With r2SCAN meta-GGA, we obtain for In4NP2Sb [Pmm2] a formation energy of -0.1 eV per atom.
Calculations on In3Cu5Ni4 [No. 156] with r2SCAN meta-GGA yield a formation energy of 0.0 eV per atom.
Calculations on Ni2CuIn4 [R-3m] with DFT-LDA (remark: doubtful: it includes the strain energy of another functional's geometry) yield a formation energy of -0.1 eV per atom.
Calculations on Mg2Sn2S3Se [R-3m] with MS0 yield a formation energy of -0.9 eV per atom.
Calculations on Ge6SSe3Te2 [No. 156] with DFT (PBEsol) yield a formation energy of -0.2 eV per atom.
With HSE06 hybrid DFT, we obtain for MgTaPt6 [P4/mmm] a formation energy of -0.9 eV per atom.
Calculations on Cd2MgCl6 [No. 12] with rVV10 yield a formation energy of -1.5 eV per atom.
With DFT (PBEsol), we obtain for In3Pd2Ni [No. 156] a formation energy of -0.1 eV per atom.
With SevenNet-0 (machine-learned potential), we obtain for K2SBr3Cl3 [No. 42] (remark: doubtful: it relaxed to a cell whose proportions differ from the given one's by over 8%) a formation energy of -1.0 eV per atom.
Calculations on Ga2Hf6B [No. 123] with vdW-DF-cx (remark: doubtful: it includes the strain energy of another functional's geometry) yield a formation energy of -0.3 eV per atom.
Calculations on PbIr2 [No. 62] with r2SCAN meta-GGA yield a formation energy of 0.5 eV per atom.
With SCAN, we obtain for Co3Fe2Ge [No. 164] a formation energy of -0.3 eV per atom.